Within DFT-r2SCAN, AgBaMg4Zn2 [R-3m] is found to have an absorption cross section per unit volume of a small sphere in water from 400 to 700 nm of 15 μm²/μm³ and an absorption cross section per unit volume of a small sphere in water from 700 to 1350 nm of 4.1 μm²/μm³.

Cu3Zn2Zr [P63/mmc] was studied in DFT-r2SCAN, where its absorption cross section per unit volume of a small sphere in water from 400 to 700 nm equals 19 μm²/μm³ and its absorption cross section per unit volume of a small sphere in water from 700 to 1350 nm equals 4.5 μm²/μm³.

Within DFT-r2SCAN, Al5MnRh4 [P4/mmm] is found to have an absorption cross section per unit volume of a small sphere in water from 400 to 700 nm of 18 μm²/μm³ and an absorption cross section per unit volume of a small sphere in water from 700 to 1350 nm of 6.1 μm²/μm³.

Within DFT-r2SCAN, Mg2Rh3Ga [Cmmm] is found to have an absorption cross section per unit volume of a small sphere in water from 400 to 700 nm of 21 μm²/μm³ and an absorption cross section per unit volume of a small sphere in water from 700 to 1350 nm of 7.3 μm²/μm³.

Mg3Ag12In [P4/mmm] was studied in DFT-r2SCAN, where its absorption cross section per unit volume of a small sphere in water from 400 to 700 nm equals 26 μm²/μm³ and its absorption cross section per unit volume of a small sphere in water from 700 to 1350 nm equals 0.62 μm²/μm³.

Al4Ca2CuZn3 [P-4m2] was studied in DFT-r2SCAN, where its absorption cross section per unit volume of a small sphere in water from 400 to 700 nm equals 17 μm²/μm³ and its absorption cross section per unit volume of a small sphere in water from 700 to 1350 nm equals 6.2 μm²/μm³.

AsBiLaNi2 [P4/nmm] was studied in DFT-r2SCAN, where its absorption cross section per unit volume of a small sphere in water from 400 to 700 nm equals 17 μm²/μm³ and its absorption cross section per unit volume of a small sphere in water from 700 to 1350 nm equals 7.1 μm²/μm³.

CSTiZr [P-6m2] was studied in DFT-r2SCAN, where its absorption cross section per unit volume of a small sphere in water from 400 to 700 nm equals 20 μm²/μm³ and its absorption cross section per unit volume of a small sphere in water from 700 to 1350 nm equals 6.3 μm²/μm³.

ZrVPt6 [P4/mmm] was studied in DFT-r2SCAN, where its absorption cross section per unit volume of a small sphere in water from 400 to 700 nm equals 7.7 μm²/μm³ and its absorption cross section per unit volume of a small sphere in water from 700 to 1350 nm equals 2.9 μm²/μm³.

Zr4RhPd [P4/mcc] was studied in DFT-r2SCAN, where its absorption cross section per unit volume of a small sphere in water from 400 to 700 nm equals 16 μm²/μm³ and its absorption cross section per unit volume of a small sphere in water from 700 to 1350 nm equals 4.1 μm²/μm³.

Within DFT-r2SCAN, La2Ru4Ge3P [P4mm] is found to have an absorption cross section per unit volume of a small sphere in water from 400 to 700 nm of 14 μm²/μm³ and an absorption cross section per unit volume of a small sphere in water from 700 to 1350 nm of 7.2 μm²/μm³.

Within DFT-r2SCAN, YMnFeB2 [I-4m2] is found to have an absorption cross section per unit volume of a small sphere in water from 400 to 700 nm of 16 μm²/μm³ and an absorption cross section per unit volume of a small sphere in water from 700 to 1350 nm of 6.3 μm²/μm³.

La5Pd2Rh2 [Cmce] was studied in DFT-r2SCAN, where its absorption cross section per unit volume of a small sphere in water from 400 to 700 nm equals 16 μm²/μm³ and its absorption cross section per unit volume of a small sphere in water from 700 to 1350 nm equals 4.8 μm²/μm³.

CRhTi3 [Cmcm] was studied in DFT-r2SCAN, where its absorption cross section per unit volume of a small sphere in water from 400 to 700 nm equals 13 μm²/μm³ and its absorption cross section per unit volume of a small sphere in water from 700 to 1350 nm equals 4.4 μm²/μm³.

AlGa4IrSc [P4/mmm] was studied in DFT-r2SCAN, where its absorption cross section per unit volume of a small sphere in water from 400 to 700 nm equals 16 μm²/μm³ and its absorption cross section per unit volume of a small sphere in water from 700 to 1350 nm equals 5.1 μm²/μm³.

Within DFT-r2SCAN, Ag3Al4 [Imm2] is found to have an absorption cross section per unit volume of a small sphere in water from 400 to 700 nm of 9.1 μm²/μm³ and an absorption cross section per unit volume of a small sphere in water from 700 to 1350 nm of 1.8 μm²/μm³.